DFT results

formula & symmetry & case & theory & remark & result \\
\hline
clean p(2×2)-reconstructed Si$_{0.5}$Ge$_{0.5}$(100) surface with asymmetric dimers & - & N atom (in N2, which has no bond to the surface; bonded to N; one of 2 alike) of reacted N2O (split into N2 (with no bond to the surface) and O (on Si)), θ = 0.82 nm⁻² & r2SCAN+rVV10 & one random arrangement of the alloy; other products may be lower & internuclear distance of the nitrogen-nitrogen bond 1.09 Å; Δz above the uppermost heavy atom of the adsorbate-free surface 2.2 Å \\
HZO & Pc & nitrogen–nitrogen defect pair (N$_{\mathrm{O}}$–N$_{\mathrm{O}}$), polar orthorhombic phase, Hf/Zr in alternating (001) planes, q = +3, on a 3-fold and a 4-fold O site, C1 symmetry & RPBE at r2SCAN's lattice & - & N–N bond length at the defect 1.185 Å \\
aluminum nitride & - & scandium–nitrogen defect pair (Sc$_{\mathrm{Al}}$–N$_{\mathrm{i}}$), charge state 0, Cs symmetry & RPBE at r2SCAN's lattice & - & N–N bond length at the defect 1.364 Å \\
baddeleyite (zirconia) & - & nitrogen–nitrogen defect pair (N$_{\mathrm{O}}$–N$_{\mathrm{O}}$), C1-symmetric defect at the 3-fold O site, q = +1 & HSE06 at r2SCAN's lattice & - & N–N bond length at the defect 1.343 Å \\